A C atom (in a molecule with no bond to the surface; bonded to 3 H and Si; one of 2 alike) of intact adsorbed SiMe2Cl2 on a-SiO<sub>2</sub> with OH coverage of 4.1 nm⁻² (areal coverage of 0.69 per square nanometer) was studied in r2SCAN+rVV10 (remark: one small patch, and a learned potential made the glass; the surface is metastable, as it has a lower form), where its bond length d(C-H) equals 1.09 Å, its bond length d(C-Si) equals 1.84 Å and its vertical distance above the highest heavy atom of the adsorbate-free surface equals 1.5 Å.
A C atom (bonded to H and 2 C, and to Mo of the surface; C-C 1.44 to 1.47 Å, C-surface Mo 2.17 Å; one of 3 alike) of intact adsorbed NiCp2 on bare Mo(110) (coverage 0.89 per nm²) was studied in r2SCAN+rVV10 (remark: partly dissociated, with a bond stretched by over 18%; at best metastable, as a reacted form is lower), where its bond length d(C-H) equals 1.08 Å and its vertical distance above the highest heavy atom of the adsorbate-free surface equals 2.2 Å.
A C atom (in C5H12CuSi; bonded to 2 H, C and Cu) of the adsorbed product of the step O-H* + Cu(hfac)(vtms) → O-Cu(vtms)* + Hhfac (vtms = vinyltrimethylsilane) on hydroxylated monoclinic HfO2(-111), with 2.3 terminal OH and 2.3 bridging OH per nm² (coverage 0.76 per nm²) was studied in r2SCAN+rVV10 (remark: the product may have lower forms), where its bond length d(C-H) equals 1.09 Å, its d(C–C) equals 1.40 Å, its bond length d(C-Cu) equals 1.96 Å and its vertical distance above the highest heavy atom of the adsorbate-free surface equals 2.6 Å.
Within r2SCAN+rVV10, a C atom (in C4H10AlO; bonded to 3 H and C; one of 2 alike) of the adsorbed product of the step O-H* + AlMe2(OiPr) → O-AlMe(OiPr)* + CH4 on hydroxylated (001) face of anatase-phase TiO<sub>2</sub> bearing 4.7 terminal OH groups per square nanometer (areal coverage of 0.78 per square nanometer) (remark: the real surface's full reconstruction is left out; the product may have lower forms) is found to have a bond length d(C-H) of 1.09 Å, a d(C–C) of 1.52 Å and a vertical distance above the highest heavy atom of the adsorbate-free surface of 3.1 Å.